First-principles data

We ran harmonic transition-state theory on optB88-vdW//rev-vdW-DF2 on the conversion of RhF6* + H* to RhF5* + HF* on the Si-terminated (011) slab of RhSi in the MnP structure (unit cell with b < a < c) (remark: the same calculation in rev-vdW-DF2 missed its lab check on barriers; only an estimate, as no saddle converged; further bonds break past the saddle) and found that its lg(kf/s⁻¹) at 200 °C, site-normalised, unit coverages is 0.2, its lg(kf/s⁻¹) at 300 °C, site-normalised, unit coverages is 2.5, its lg(kf/s⁻¹) at 400 °C, site-normalised, unit coverages is 4.2 and its common logarithm of the rate constant of the back reaction in s⁻¹ per site, at 300 °C and unit coverages is -7.9.

We ran harmonic transition-state theory on r2SCAN+rVV10//rev-vdW-DF2 on the surface reaction SiH3N(CH3)2_ads → N(CH3)2_ads + SiH3_ads on NbSi2(10-12), Si termination (remark: the same calculation in rev-vdW-DF2 missed its lab check on barriers; the saddle has no imaginary mode on a rigid slab; it probably has a faster way to split) and found that its log10 of the rate constant of the forward reaction in s⁻¹ at 200 °C is 9.4, its log10 of the rate constant of the forward reaction in s⁻¹ at 300 °C is 10.0, its log10 of the rate constant of the forward reaction in s⁻¹ at 400 °C is 10.5, its common logarithm of the rate constant of the back reaction in s⁻¹ per site, at 300 °C and unit coverages is 7.1 and its reactive sticking coefficient at 300 °C (log10) is 0.0.

When hydrogen transfer from CHNH2* to the Sc/Si-terminated ScSi(010) surface (c < a < b axis convention) to give CNH2* and H* is calculated with harmonic transition-state theory on rev-vdW-DF2 (remark: this method missed its lab check on barriers; the program warned about an electronic state), the log10 of the rate constant of the forward reaction in s⁻¹ at 200 °C is 4.8, the log10 of the rate constant of the forward reaction in s⁻¹ at 300 °C is 6.2, the log10 of the rate constant of the forward reaction in s⁻¹ at 400 °C is 7.2 and the common logarithm of the rate constant of the back reaction in s⁻¹ per site, at 300 °C and unit coverages is 4.9.

We ran harmonic transition-state theory on r2SCAN+rVV10//rev-vdW-DF2 on cleavage of SiCl2SiCl3* into SiCl3* and SiCl2* on IrSi(011) terminated by Si (axis convention b < a < c) (remark: the same calculation in rev-vdW-DF2 missed its lab check on barriers; the barrier may be too low, as DFT didn't follow the whole path) and found that its log10 of the rate constant of the forward reaction in s⁻¹ at 200 °C is 7.0, its log10 of the rate constant of the forward reaction in s⁻¹ at 300 °C is 8.1, its log10 of the rate constant of the forward reaction in s⁻¹ at 400 °C is 8.8 and its common logarithm of the rate constant of the back reaction in s⁻¹ per site, at 300 °C and unit coverages is -5.3.